compound; case; functional; remark; result
a-InZnO (In:Zn = 1:2); "O atom (bonded to 3 In; to 2 In and 2 Zn without the defect; 2.24 Å from the defect) at interstitial H (charge +1; as a hydroxyl; nearest metals In at 2.5 Å, In at 2.5 Å, In at 2.6 Å, In at 2.7 Å and In at 3.5 Å)"; r2SCAN; "such values missed their lab check; a learned potential made the glass; includes a lasting rearrangement of the glass"; "¹⁷O quadrupolar coupling constant C_Q 5.06 MHz; asymmetry parameter of the nuclear quadrupole interaction 0.79"
a-InGaO (In:Ga = 1:2); O atom (bonded to 1 In and 2 Ga at 1.84 to 2.15 Å) (the lower in coupling of 2 such), defect-free, quenched sample 7; HSE06 on r²SCAN geometries; "such values missed their lab check; a learned potential made the glass"; ¹⁷O quadrupolar coupling constant C_Q 5.14 MHz